Relaxed structures from a DFT study of interstitial H near the interface of Al2SiO5 on GaN(0001)

They can include metastable forms and reference structures, such as a clean host or a free molecule. Learned potentials proposed many of the starting structures, and made any amorphous part.

A periodic cell (Al30Ga75H5N75O76Si15, charge -1), relaxed in r2SCAN:
276
Lattice="11.4785 0 0 -0.4415 11.47 0 0.5053 -0.5656 23.5528" pbc="T T T"
N 3.565 0.948 0.041
N 0.439 1.694 0.036
N 0.988 10.184 0.027
N 2.666 3.986 0.081
N 8.036 5.59 0.095
N 10.263 7.876 0.069
N 7.213 8.68 0.073
N 9.364 10.904 0.096
Ga 7.531 3.759 0.541
Ga 3.65 7.573 0.528
Ga 8.411 0.721 0.551
Ga 5.359 1.492 0.558
Ga 10.64 3.026 0.628
Ga 4.476 4.534 0.575
Ga 1.389 5.331 0.598
Ga 9.848 6.04 0.604
Ga 6.68 6.889 0.614
Ga 0.56 8.385 0.642
Ga 5.824 9.9 0.582
Ga 2.812 10.574 0.576
Ga 2.219 2.217 0.674
Ga 8.925 9.113 0.726
Ga -0.347 11.412 0.705
N 8.456 0.71 2.518
N 5.375 1.476 2.519
N 7.575 3.767 2.507
N 4.495 4.526 2.543
N 3.61 7.59 2.521
N 2.747 10.646 2.545
N 0.085 -0.061 2.624
N 2.273 2.219 2.601
N 10.668 3.004 2.578
N 1.412 5.327 2.56
N 9.809 6.07 2.565
N 6.708 6.846 2.574
N 0.55 8.368 2.577
N 8.938 9.132 2.644
N 5.827 9.912 2.553
Ga 6.698 0.213 3.189
Ga 3.62 0.953 3.197
Ga 0.511 1.732 3.235
Ga 8.893 2.497 3.168
Ga 5.815 3.262 3.167
Ga 2.731 4.027 3.172
Ga 11.129 4.795 3.187
Ga 8.029 5.556 3.162
Ga 4.935 6.317 3.157
Ga 1.873 7.092 3.205
Ga 10.264 7.845 3.216
Ga 7.143 8.628 3.196
Ga 4.066 9.369 3.173
Ga 0.995 10.148 3.22
Ga 9.345 10.926 3.227
N 6.715 0.215 5.144
N 8.917 2.496 5.122
N 5.828 3.264 5.12
N 2.737 4.018 5.13
N 11.139 4.786 5.134
N 8.042 5.553 5.12
N 4.94 6.32 5.115
N 7.154 8.627 5.146
N 4.065 9.384 5.135
N 3.623 0.966 5.151
N 0.534 1.728 5.179
N 1.866 7.093 5.152
N 10.266 7.86 5.161
N 0.986 10.158 5.166
N 9.365 10.924 5.168
Ga 9.815 6.065 5.746
Ga 6.706 6.831 5.74
Ga 11.573 -0.055 5.817
Ga 8.482 0.723 5.787
Ga 5.385 1.488 5.772
Ga 2.304 2.245 5.8
Ga 10.682 3.007 5.767
Ga 7.594 3.768 5.753
Ga 4.5 4.54 5.755
Ga 1.428 5.301 5.764
Ga 3.638 7.599 5.774
Ga 0.556 8.376 5.795
Ga 8.923 9.131 5.774
Ga 5.825 9.896 5.776
Ga 2.751 10.654 5.805
N 8.504 0.72 7.735
N 5.387 1.495 7.716
N 10.699 3.002 7.712
N 7.606 3.76 7.701
N 4.499 4.538 7.703
N 1.437 5.304 7.706
N 9.836 6.069 7.685
N 6.711 6.83 7.683
N 3.646 7.601 7.717
N 0.577 8.399 7.74
N 8.934 9.13 7.723
N 5.832 9.901 7.726
N 11.573 -0.057 7.778
N 2.308 2.242 7.766
N 2.754 10.659 7.763
Ga 6.723 0.228 8.327
Ga 5.826 3.283 8.344
Ga 11.156 4.784 8.322
Ga 8.055 5.564 8.273
Ga 10.285 7.86 8.314
Ga 7.162 8.609 8.332
Ga 3.645 0.965 8.399
Ga 0.529 1.735 8.386
Ga 8.946 2.507 8.365
Ga 2.748 4.043 8.386
Ga 4.952 6.311 8.355
Ga 1.884 7.086 8.351
Ga 4.072 9.37 8.397
Ga 1 10.176 8.443
Ga 9.36 10.898 8.406
N 6.731 0.252 10.249
N 8.082 5.577 10.19
N 10.328 7.855 10.238
N 0.521 1.734 10.347
N 8.968 2.519 10.327
N 5.828 3.302 10.286
N 11.167 4.771 10.254
N 4.956 6.29 10.294
N 1.889 7.083 10.271
N 7.16 8.596 10.268
N 4.079 9.356 10.346
N 3.661 0.966 10.365
N 2.733 4.051 10.355
N 1.003 10.218 10.442
N 9.335 10.883 10.385
Ga 7.612 3.829 10.827
Ga 9.852 6.08 10.775
Ga 6.727 6.804 10.849
Ga 8.464 0.737 10.933
Ga 5.437 1.502 10.914
Ga 2.302 2.247 10.892
Ga 0.594 8.368 10.898
Ga 5.861 9.907 10.867
Ga 11.517 -0.027 11.022
Ga 10.722 3.045 10.994
Ga 4.507 4.554 11.016
Ga 1.398 5.34 10.958
Ga 3.648 7.563 11.004
Ga 8.932 9.037 10.966
Ga 2.827 10.643 11.098
H 9.084 8.642 12.432
O 9.803 5.769 12.588
O 6.852 6.403 12.624
O 6.066 10.316 12.584
O 7.629 3.842 12.682
O 1.037 8.338 12.682
O 8.407 1.056 12.812
O 5.554 1.811 12.782
O 2.295 2.067 12.759
O 1.047 5.558 12.814
O 3.612 7.128 12.752
O 11.153 0.381 12.878
O 11.159 3.188 12.89
O 4.24 4.147 12.851
O 3.322 10.631 12.872
Al 7.204 2.264 13.398
Al 8.252 5.454 13.426
Al 3.957 2.296 13.529
Al 0.66 1.798 13.554
Al 11.004 4.873 13.574
Al 2.223 6.647 13.653
Al 9.576 0.106 13.808
O 8.224 10.005 13.967
Si 0.664 8.898 14.146
Si 6.539 10.028 14.058
Al 6.377 7.02 14.242
Si 4.273 4.801 14.411
Si 2.925 10.889 14.398
O 10.6 8.86 14.45
O 1.389 10.303 14.486
O 9.227 4.505 14.616
O 8.165 6.981 14.554
O 5.983 8.625 14.601
O 3.643 0.992 14.725
O 2.901 5.497 14.808
O 5.588 5.597 14.816
Al 8.947 8.546 14.824
O 1.416 7.649 14.979
O 6.607 -0.324 15.131
O 7.325 2.499 15.067
O 4.237 3.266 15.054
O 0.892 1.685 15.215
O 9.784 0.626 15.399
O 11.283 5.442 15.379
O 3.623 10.282 15.804
Si 9.814 4.878 16.065
Al 0.605 6.755 16.307
Al 3.996 2.138 16.45
O 8.667 9.113 16.4
Si 6.889 2.402 16.559
Al 5.271 10.928 16.605
Al 1.232 1.19 16.802
O 5.588 1.386 16.771
O 10.017 3.513 16.904
Al 9.504 0.836 17.013
O 9.326 6.076 16.979
O 0.825 10.76 17.047
O 11.358 8.088 17.191
O 2.931 0.984 17.262
O 6.68 3.785 17.319
O 1.378 3.058 17.438
Al 2.702 10.63 17.38
O 7.959 1.55 17.519
O 1.586 5.966 17.524
O 4.038 3.577 17.624
O 6.516 9.95 17.675
O 3.949 6.797 17.838
O 6.643 6.8 17.775
Si 8.103 9.49 17.805
Al 2.463 4.384 17.915
Si 0.445 9.397 17.9
O 11.059 1.262 18.01
Al 11.253 3.105 18.017
O 2.062 9.004 18.161
O 4.269 10.741 18.176
O 8.89 10.947 18.236
Al 8.313 6.638 18.298
Al 2.426 7.247 18.531
Al 5.5 3.995 18.591
Si 5.319 6.938 18.644
O 8.41 8.338 18.872
O 11.164 9.958 19.187
Al 5.494 10.097 19.241
Al 10.678 -0.091 19.337
Al 7.462 1.651 19.289
O 11.089 4.079 19.433
H 2.656 4.488 19.456
O 8.639 5.347 19.498
O 5.085 8.349 19.502
O 5.4 5.521 19.579
O 7.086 -0.004 19.742
O 8.94 2.57 19.708
O 6.148 2.721 19.695
Si 9.527 4.131 19.937
O 1.985 6.987 20.162
O 10.611 0.817 20.912
O 1.682 -0.367 21.249
O 5.341 10.209 21.155
O 1.319 2.603 21.286
O 9.335 7.547 21.325
O 4.489 2.59 21.414
O 11.411 5.966 21.391
O 6.399 7.487 21.407
O 2.954 9.091 21.362
O 8.003 10.065 21.372
Si 7.173 -0.387 21.486
O 7.472 1.518 21.455
Si 6.115 2.835 21.537
O 9.918 3.754 21.513
O 6.687 4.349 21.517
O 2.181 4.806 21.527
Al 5.73 5.842 21.509
O 4.106 6.688 21.487
Al 4.668 8.508 21.482
O 0.27 8.627 21.48
Al 9.318 2.024 21.561
Al 0.323 4.263 21.569
Si 2.503 6.405 21.556
Al 0.784 1.003 21.736
Al 7.882 8.327 21.726
Al 2.943 3.25 21.776
Si 10.807 7.355 21.85
Si 1.526 9.609 21.799
H 4.055 0.39 22.572
H 8.527 5.021 22.629
H 9.848 10.277 22.629
N 7.143 -0.331 23.362
N 6.261 2.675 23.421
N 2.31 6.593 23.381
N 9.401 1.913 23.454
N 11.651 4.197 23.531
N 5.472 5.723 23.52
N 4.629 8.764 23.485

A periodic cell (Al30Ga75H5N75O76Si15, charge +1), relaxed in r2SCAN:
276
Lattice="11.4785 0 0 -0.4415 11.47 0 0.5053 -0.5656 23.5528" pbc="T T T"
N 3.616 0.895 0.047
N 10.311 7.812 0.05
N 1.061 10.081 0.015
N 0.5 1.618 0.064
N 2.723 3.922 0.087
N 8.095 5.521 0.079
N 9.406 10.831 0.065
Ga 8.484 0.691 0.514
Ga 5.412 1.47 0.522
Ga 7.605 3.707 0.59
Ga 4.529 4.486 0.592
Ga 1.42 5.236 0.623
Ga 9.906 5.951 0.595
Ga 6.714 6.793 0.614
Ga 3.631 7.477 0.582
Ga 5.882 9.798 0.582
Ga 2.265 2.161 0.706
Ga 10.722 2.972 0.657
Ga 0.611 8.274 0.666
Ga 8.944 9.037 0.701
Ga 2.844 10.551 0.654
Ga -0.308 11.339 0.717
N 8.486 0.653 2.487
N 5.414 1.417 2.493
N 7.615 3.714 2.54
N 5.861 9.849 2.531
N 2.311 2.162 2.624
N 10.712 2.947 2.6
N 4.526 4.473 2.557
N 1.44 5.262 2.576
N 9.845 6.006 2.556
N 6.736 6.785 2.571
N 3.628 7.532 2.552
N 0.579 8.305 2.588
N 8.958 9.067 2.618
N 2.773 10.592 2.582
N -0.326 11.34 2.627
Ga 6.731 0.158 3.186
Ga 3.663 0.905 3.222
Ga 8.931 2.437 3.183
Ga 5.848 3.203 3.179
Ga 2.764 3.971 3.204
Ga 11.157 4.737 3.222
Ga 8.063 5.504 3.185
Ga 4.965 6.259 3.185
Ga 1.892 7.025 3.243
Ga 10.284 7.785 3.226
Ga 7.173 8.562 3.211
Ga 4.098 9.31 3.201
Ga 9.365 10.861 3.226
Ga 0.545 1.668 3.259
Ga 1.016 10.083 3.255
N 6.729 0.159 5.143
N 8.934 2.439 5.135
N 5.84 3.206 5.131
N 8.054 5.506 5.141
N 4.957 6.27 5.139
N 3.642 0.91 5.171
N 0.548 1.67 5.2
N 2.751 3.967 5.159
N 11.152 4.737 5.164
N 1.876 7.041 5.183
N 10.274 7.809 5.171
N 7.167 8.575 5.157
N 4.084 9.332 5.156
N 0.998 10.1 5.192
N 9.375 10.868 5.17
Ga 11.581 -0.111 5.841
Ga 8.492 0.668 5.804
Ga 5.402 1.433 5.797
Ga 2.319 2.188 5.824
Ga 10.695 2.953 5.792
Ga 7.606 3.714 5.767
Ga 4.519 4.487 5.778
Ga 1.44 5.25 5.802
Ga 9.824 6.017 5.777
Ga 6.718 6.784 5.775
Ga 3.651 7.548 5.804
Ga 0.56 8.321 5.83
Ga 8.933 9.079 5.802
Ga 5.843 9.845 5.806
Ga 2.764 10.6 5.836
N 5.38 1.443 7.744
N 10.696 2.959 7.74
N 7.598 3.712 7.719
N 4.506 4.494 7.726
N 1.438 5.263 7.747
N 9.827 6.024 7.716
N 6.706 6.793 7.723
N 3.646 7.557 7.748
N 11.57 -0.108 7.803
N 8.496 0.673 7.753
N 2.306 2.189 7.79
N 0.563 8.349 7.779
N 8.931 9.084 7.755
N 5.836 9.854 7.76
N 2.747 10.603 7.798
Ga 11.149 4.744 8.349
Ga 8.043 5.514 8.298
Ga 6.717 0.182 8.365
Ga 3.637 0.91 8.433
Ga 0.524 1.685 8.406
Ga 8.935 2.461 8.381
Ga 5.821 3.231 8.374
Ga 2.756 3.99 8.395
Ga 4.945 6.266 8.391
Ga 1.885 7.054 8.383
Ga 10.271 7.81 8.36
Ga 7.164 8.569 8.388
Ga 4.076 9.324 8.435
Ga 9.352 10.859 8.434
Ga 0.988 10.125 8.485
N 8.045 5.525 10.217
N 6.702 0.219 10.293
N 8.941 2.485 10.346
N 5.803 3.251 10.324
N 11.155 4.749 10.294
N 4.931 6.25 10.342
N 1.883 7.07 10.316
N 10.293 7.798 10.294
N 7.162 8.563 10.347
N 3.623 0.907 10.409
N 0.498 1.69 10.37
N 2.737 4 10.364
N 4.078 9.315 10.389
N 9.311 10.863 10.412
N 0.968 10.162 10.507
Ga 9.797 6.023 10.817
Ga 2.275 2.206 10.914
Ga 7.586 3.779 10.868
Ga 1.424 5.303 10.918
Ga 6.708 6.76 10.885
Ga 0.557 8.317 10.95
Ga 5.851 9.88 10.933
Ga 8.434 0.712 10.966
Ga 5.388 1.458 10.962
Ga 10.693 3.005 10.982
Ga 4.493 4.502 11.047
Ga 8.937 9.023 11.025
Ga 11.484 -0.057 11.071
Ga 3.644 7.533 11.062
Ga 2.804 10.583 11.14
H 9.237 8.786 12.516
O 9.697 5.647 12.643
O 7.547 3.787 12.721
O 6.776 6.34 12.662
O 6.017 10.332 12.655
O 8.314 1.048 12.849
O 5.421 1.796 12.83
O 2.202 2.121 12.777
O 1.156 5.514 12.793
O 3.567 7.14 12.836
O 0.843 8.195 12.801
O 11.07 0.392 12.938
O 11.085 3.192 12.885
O 4.151 4.137 12.934
O 3.212 10.399 12.933
Al 7.079 2.229 13.435
Al 11.102 4.902 13.401
Al 8.142 5.376 13.526
Al 0.586 1.827 13.573
Al 3.837 2.268 13.637
Al 2.124 6.748 13.685
Al 9.479 0.156 13.871
Si 6.457 10.034 14.139
O 8.168 10.016 14.068
Al 6.296 7.027 14.238
Si 0.559 8.819 14.267
Si 4.248 4.773 14.448
Si 2.755 10.835 14.4
O 1.179 10.29 14.453
O 8.063 7.013 14.575
O 3.407 0.921 14.655
O 5.9 8.621 14.652
O 2.889 5.584 14.938
O 5.518 5.608 14.862
O 10.568 8.48 14.856
O 8.695 4.462 14.951
Al 8.802 8.548 14.953
O 7.075 2.37 15.108
O 11.036 5.549 15.056
O 1.366 7.655 15.127
O 6.496 -0.342 15.231
O 4.056 3.305 15.217
O 0.763 1.848 15.254
O 9.702 0.654 15.474
O 3.427 10.33 15.884
Si 9.765 4.948 15.987
Al 11.35 7.064 16.254
O 8.542 9.172 16.515
Al 5.478 -0.386 16.616
Si 6.599 2.381 16.591
Al 0.848 0.941 16.681
Al 2.579 5.55 16.709
O 5.228 1.469 16.804
Al 3.539 2.471 16.832
O 9.54 6.349 16.841
O 0.692 10.647 16.946
O 10.423 3.852 16.976
Al 9.372 0.939 17.086
O 2.131 3.813 17.088
O 6.378 3.822 17.246
O 0.947 5.962 17.209
O 2.53 1.098 17.34
Al 2.536 10.807 17.428
O 7.738 1.571 17.549
O 3.92 6.326 17.491
O 11.175 8.231 17.531
Al 0.506 4.293 17.676
O 6.644 6.748 17.78
O 6.432 9.975 17.832
O 11.011 1.186 17.88
Si 8.031 9.55 17.945
Si 0.349 9.519 18.091
Al 8.381 6.665 18.228
O 4.138 10.853 18.242
O 9.184 -0.429 18.386
Si 5.182 6.748 18.413
O 1.992 9.327 18.43
O 4.041 3.23 18.454
H 3.253 3.672 18.782
Al 5.611 3.978 18.778
O 8.355 8.32 18.948
O 4.643 8.211 19.132
O 8.882 5.21 19.183
Al 5.383 10.141 19.239
Al 10.637 0.153 19.316
O 11.147 10.219 19.34
Al 7.614 1.655 19.423
O 11.469 4.127 19.376
O 9.223 2.461 19.458
Al 2.867 8.255 19.482
Si 9.822 4 19.628
O 5.289 5.536 19.571
O 6.371 2.791 19.751
O 6.986 0.06 19.994
O 2.093 6.846 19.986
O 10.681 0.865 20.988
O 2.944 9.037 21.142
O 5.362 9.913 21.068
O 1.812 -0.395 21.31
O 1.473 2.496 21.29
O 10.1 3.784 21.296
O 2.402 4.642 21.25
O 9.445 7.249 21.283
O 6.342 7.464 21.304
O 8.041 9.835 21.312
O 7.727 1.866 21.413
O 4.677 2.553 21.437
Al 0.483 4.153 21.428
O 0.311 8.586 21.426
O 6.708 4.456 21.525
Al 5.645 5.831 21.514
O 0.402 5.995 21.5
Si 2.37 6.255 21.49
O 4.023 6.695 21.516
Si 6.752 10.768 21.494
Al 9.471 2.116 21.611
Si 6.311 2.883 21.563
Al 7.962 8.097 21.616
Al 4.702 8.373 21.695
Al 0.854 0.949 21.763
Al 3.1 3.127 21.799
Si 1.533 9.579 21.826
Si 10.924 7.266 21.856
H 4.071 0.338 22.579
H 8.557 4.947 22.611
H 9.903 10.211 22.598
N 7.18 -0.392 23.26
N 6.356 2.664 23.445
N 2.332 6.463 23.375
N 9.493 1.902 23.488
N 11.715 4.117 23.461
N 5.476 5.694 23.523
N 7.753 8.004 23.542
N 4.625 8.709 23.54

A periodic cell (Al30Ga75H5N75O76Si15, net moment 1 μB), relaxed in HSE06:
276
Lattice="11.4785 0 0 -0.4415 11.47 0 0.5053 -0.5656 23.5528" pbc="T T T"
N 3.584 0.93 0.038
N 0.465 1.666 0.072
N 2.691 3.966 0.103
N 8.074 5.555 0.089
N 10.279 7.849 0.078
N 7.232 8.605 0.057
N 0.992 10.138 0.056
N 9.377 10.873 0.085
Ga 8.456 0.729 0.497
Ga 5.383 1.499 0.497
Ga 3.634 7.538 0.541
Ga 7.575 3.735 0.554
Ga 4.506 4.516 0.586
Ga 1.417 5.302 0.641
Ga 9.87 6.011 0.626
Ga 6.69 6.825 0.633
Ga 5.845 9.836 0.567
Ga 2.815 10.56 0.6
Ga 2.239 2.195 0.699
Ga 10.684 3.006 0.655
Ga 0.583 8.334 0.667
Ga 8.931 9.084 0.731
Ga -0.336 11.382 0.725
N 8.468 0.691 2.481
N 5.395 1.448 2.479
N 7.598 3.742 2.521
N 3.614 7.564 2.538
N 5.845 9.883 2.532
N 2.29 2.194 2.622
N 10.687 2.982 2.599
N 4.509 4.5 2.557
N 1.425 5.298 2.591
N 9.823 6.042 2.581
N 6.72 6.811 2.588
N 0.56 8.335 2.598
N 8.944 9.102 2.645
N 2.756 10.621 2.561
N -0.348 11.381 2.642
Ga 6.713 0.19 3.17
Ga 3.644 0.927 3.199
Ga 8.908 2.469 3.178
Ga 5.832 3.231 3.164
Ga 2.749 3.999 3.198
Ga 11.141 4.769 3.219
Ga 8.043 5.527 3.187
Ga 4.943 6.29 3.174
Ga 1.883 7.065 3.238
Ga 10.271 7.82 3.238
Ga 7.152 8.595 3.208
Ga 4.078 9.342 3.179
Ga 1.002 10.118 3.24
Ga 9.347 10.901 3.228
Ga 0.526 1.703 3.254
N 6.719 0.185 5.132
N 8.922 2.465 5.133
N 5.832 3.232 5.123
N 8.046 5.527 5.144
N 4.945 6.292 5.133
N 4.07 9.353 5.144
N 3.631 0.933 5.157
N 0.536 1.697 5.199
N 2.742 3.991 5.156
N 11.142 4.761 5.164
N 1.868 7.065 5.182
N 10.266 7.832 5.183
N 7.155 8.596 5.16
N 0.987 10.124 5.187
N 9.362 10.893 5.173
Ga 11.572 -0.088 5.83
Ga 8.48 0.692 5.794
Ga 5.391 1.457 5.778
Ga 2.31 2.211 5.81
Ga 10.685 2.979 5.788
Ga 7.596 3.739 5.766
Ga 4.509 4.512 5.771
Ga 1.431 5.273 5.795
Ga 9.816 6.039 5.777
Ga 6.706 6.802 5.767
Ga 3.643 7.57 5.796
Ga 0.555 8.344 5.827
Ga 8.922 9.102 5.795
Ga 5.828 9.869 5.787
Ga 2.755 10.621 5.819
N 8.493 0.69 7.743
N 5.38 1.464 7.726
N 10.693 2.979 7.737
N 7.598 3.735 7.719
N 4.501 4.513 7.723
N 1.434 5.277 7.741
N 9.828 6.04 7.719
N 6.702 6.799 7.718
N 3.643 7.565 7.741
N 8.927 9.097 7.748
N 5.823 9.872 7.741
N 11.564 -0.094 7.794
N 2.303 2.206 7.779
N 0.565 8.36 7.779
N 2.746 10.617 7.784
Ga 6.713 0.198 8.343
Ga 8.048 5.535 8.304
Ga 3.639 0.924 8.407
Ga 0.521 1.699 8.389
Ga 8.933 2.476 8.372
Ga 5.819 3.25 8.359
Ga 2.751 4.007 8.388
Ga 11.15 4.762 8.354
Ga 4.942 6.283 8.397
Ga 1.887 7.06 8.386
Ga 10.271 7.826 8.36
Ga 7.151 8.583 8.358
Ga 4.068 9.329 8.423
Ga 9.346 10.871 8.421
Ga 0.987 10.139 8.468
N 8.071 5.548 10.23
N 6.708 0.229 10.267
N 8.946 2.493 10.332
N 5.812 3.268 10.306
N 11.165 4.757 10.304
N 1.891 7.056 10.318
N 10.304 7.814 10.296
N 7.138 8.57 10.297
N 3.637 0.918 10.377
N 0.501 1.695 10.354
N 2.737 4.007 10.357
N 4.936 6.259 10.356
N 4.067 9.299 10.376
N 9.305 10.862 10.4
N 0.974 10.173 10.482
Ga 9.828 6.041 10.846
Ga 5.402 1.47 10.934
Ga 2.285 2.207 10.881
Ga 7.595 3.795 10.85
Ga 6.716 6.778 10.883
Ga 0.578 8.324 10.94
Ga 5.841 9.885 10.894
Ga 11.482 -0.06 11.041
Ga 8.436 0.718 10.958
Ga 10.698 3.008 10.971
Ga 4.495 4.508 11.038
Ga 1.429 5.302 10.954
Ga 8.906 9.02 10.994
Ga 3.634 7.522 11.105
Ga 2.811 10.593 11.104
H 9.022 8.661 12.48
O 6.004 10.342 12.607
O 2.23 2.095 12.742
O 7.57 3.831 12.698
O 9.791 5.673 12.69
O 6.847 6.408 12.669
O 0.951 8.184 12.75
O 8.341 1.09 12.828
O 5.454 1.826 12.794
O 11.081 0.383 12.894
O 11.103 3.162 12.876
O 4.155 4.162 12.911
O 1.178 5.456 12.855
O 3.555 7.073 12.881
O 3.289 10.445 12.873
Al 7.109 2.267 13.414
Al 0.612 1.782 13.507
Al 11.134 4.835 13.483
Al 8.194 5.432 13.496
Al 3.862 2.244 13.596
Al 2.148 6.651 13.784
Al 9.501 0.191 13.878
O 8.142 10.097 13.999
Si 6.457 10.078 14.089
Si 0.55 8.817 14.18
Al 6.359 7.043 14.271
Si 4.277 4.766 14.44
O 1.335 10.198 14.442
Si 2.867 10.799 14.368
O 10.494 8.884 14.473
O 3.455 0.896 14.633
O 8.131 7.037 14.607
O 5.953 8.648 14.615
O 5.558 5.603 14.829
Al 8.834 8.637 14.84
O 8.765 4.485 14.867
O 7.113 2.404 15.087
O 4.092 3.253 15.129
O 2.952 5.511 15.096
O 1.153 7.535 15.071
O 6.485 -0.289 15.16
O 0.778 1.72 15.179
O 11.196 5.25 15.26
O 9.719 0.755 15.459
O 3.557 10.282 15.824
Si 9.769 4.759 16.023
Al 0.104 6.756 16.43
O 8.614 9.24 16.408
Al 5.615 -0.375 16.64
Al 1.072 0.828 16.562
Si 6.678 2.437 16.582
Al 3.637 2.402 16.737
O 5.314 1.517 16.837
O 10.107 3.37 16.843
O 0.776 10.584 16.877
Al 9.493 1.357 17.006
O 1.773 3.511 16.956
Al 2.78 5.042 16.961
O 9.701 6.112 16.951
O 6.598 3.884 17.232
O 2.7 0.979 17.276
O 1.469 6.184 17.415
O 11.169 8.156 17.392
Al 2.661 10.634 17.371
O 7.783 1.615 17.537
Al 11.713 3.242 17.682
O 4.005 3.881 17.745
O 3.893 6.604 17.7
O 6.713 6.769 17.754
Si 8.151 9.7 17.826
O 6.541 10.135 17.769
O 11.31 1.39 17.869
Si 0.402 9.426 17.967
O 9.376 -0.282 18.227
Al 8.438 6.731 18.227
O 2.032 9.053 18.183
O 4.216 10.792 18.195
Si 5.319 6.89 18.533
Al 2.415 7.322 18.451
Al 5.552 4.077 18.603
O 8.455 8.441 18.808
O 11.32 4.099 19.137
Al 10.758 0.153 19.247
Al 5.442 10.052 19.211
O 11.255 10.202 19.201
O 8.846 5.312 19.27
O 4.967 8.299 19.274
Al 7.542 1.735 19.399
O 9.168 2.546 19.457
O 5.369 5.578 19.561
O 6.198 2.821 19.654
Si 9.776 4.089 19.654
H 3.409 1.188 19.811
O 7.097 0.087 19.982
O 2.067 6.961 20.055
O 10.689 0.905 20.899
O 5.346 10.02 21.073
O 1.729 -0.377 21.325
O 7.671 1.994 21.35
O 1.411 2.577 21.339
O 10.141 3.818 21.284
O 2.318 4.731 21.327
O 9.387 7.303 21.32
O 4.62 2.671 21.439
O 6.345 7.495 21.36
O 2.92 9.042 21.38
O 8.029 9.841 21.351
Al 9.443 2.15 21.532
Si 6.255 2.956 21.524
O 6.712 4.496 21.51
Al 5.66 5.875 21.518
O 0.294 6.034 21.491
Si 2.406 6.361 21.505
O 4.043 6.682 21.515
Al 4.602 8.437 21.542
O 0.228 8.648 21.471
Si 6.75 10.793 21.48
Al 0.464 4.239 21.606
Al 7.923 8.13 21.713
Al 0.827 0.995 21.769
Al 3.046 3.216 21.81
Si 1.514 9.59 21.835
Si 10.871 7.318 21.877
H 4.034 0.363 22.572
H 8.537 5.003 22.623
H 9.889 10.226 22.621
N 7.175 -0.341 23.253
N 9.469 1.936 23.431
N 6.32 2.697 23.426
N 2.311 6.527 23.382
N 11.687 4.176 23.535
N 5.469 5.717 23.539
N 4.626 8.744 23.504
